Simulation summary

Crystal, Symmetry, Case, Theory, Remark, Result
trivalent silicon defect (neighbors: 2 Ge + 1 O) near the interface of Si-lattice-matched strained Si0.75Ge0.25(001) with a HfO2-on-SiO2 dielectric, -, "0.4 Å into the Si0.75Ge0.25 from interface 4, the lower (001) face of Si0.75Ge0.25 against SiO2, total charge +1, reaction: Si-H + H in a bond of the channel → bare Si + H2", r2SCAN, one path at one site in one model; only H's modes are counted; the same calculation in HSE06 missed its lab check, "ΔZPE of the forward barrier for H -0.083 eV; ZPE correction to the forward barrier (D) -0.058 eV; zero-point energy correction to the reverse barrier for hydrogen -0.047 eV; ZPE(transition state) − ZPE(final state) for deuterium -0.033 eV; zero-point energy of the products minus that of the reactants, with hydrogen -0.036 eV; ZPE(final state) − ZPE(initial state), D isotope -0.025 eV"
gaseous Ta(O)Me, -, name: methyloxotantalum, ωB97M-V without VV10//ωB97X-D3(BJ), spin-contaminated, dipole moment μ 3.28 D
amorphous Al2O3 with 7.2 OH per nm², -, "C atom (bonded to H and 2 C, and to Al of the surface) of intact adsorbed MgCp2, coverage 0.90 per nm²", r2SCAN ΔSCF on r2SCAN+rVV10 geometries, "not checked against measurements; one small patch, and a learned potential made the glass; the surface is metastable, as it has a lower form; partly dissociated, with a bond stretched by over 18%; a bond of the surface opens", "chemical shift of the C 1s binding energy against C with H, 2 C and Mg neighbours in magnesocene vapour -1.62 eV; initial-state part of the C 1s shift (relative to C bonded to H, 2 C and Mg in gaseous MgCp2) -0.81 eV; final-state (screening) part of the C 1s shift (relative to C bonded to H, 2 C and Mg in gaseous MgCp2) -0.81 eV"
Pca2_1 ZrO2 (111) slab in vacuum (5 cation layers), -, "polar axis c, bare", r2SCAN+rVV10, not checked against measurements, "normalised mid-film polar displacement δ/δ_bulk along the bulk displacement direction 77 %; in-plane polar displacement of cations relative to anions at the film centre (magnitude) 0.223 Å; polar displacement Δz (cation minus anion) in the central layers of the slab, toward the positive surface 0.070 Å"
amorphous InGaZnO4 (cooled at 3 K/ps), -, "In atom (bonded to 5 O at 2.07 to 2.16 Å), defect-free, quenched sample 2", HSE06 on r2SCAN geometries, "such values missed their lab check, which had only other elements; a learned potential made the glass", ¹¹⁵In NQCC (C_Q) 156 MHz
C_i at the Σ3 (111)[1-10] STGB in CsCl-type RuAl, -, 3.24 solute atoms per nm², PBEsol + Landauer transport, the same calculation in r2SCAN missed its lab check on pure metals' clean boundaries; the solute hardly binds there; the solute's site lies off the boundary plane; the functionals differ widely on the added resistance; may not be converged, additional specific resistance due to the solute -0.030 fΩ m²; resistance-area product 1.47 fΩ m²; mean reflection coefficient for electrons 67.1 %; Landauer conductance divided by cross-sectional area 0.4565 ×10¹⁵ S/m²
Cu2YGe2, "I4/mmm, tetragonal", r2SCAN structure, r2SCAN + Boltzmann transport with a constant mean free path, this method missed its lab check, Hall carrier concentration nH at 295 K (from the magnitude of the mean RH) 1.81 ×10²² cm⁻³; Hall mobility at 295 K normalized to a 1 nm mean free path 1.93 cm²/Vs
pair of neutral S and Co atoms in vacuum, -, "lowest electronic state found, head-on collision, by centre-of-mass energy", scalar-relativistic LDA, not checked against measurements, distance of closest approach r0 at E = 1 eV 1.444 Å; distance of closest approach r0 at E = 3 eV 1.393 Å; distance of closest approach r0 at E = 10 eV 1.274 Å; distance of closest approach r0 at E = 30 eV 1.097 Å; distance of closest approach r0 at E = 100 eV 0.871 Å; distance of closest approach r0 at E = 300 eV 0.681 Å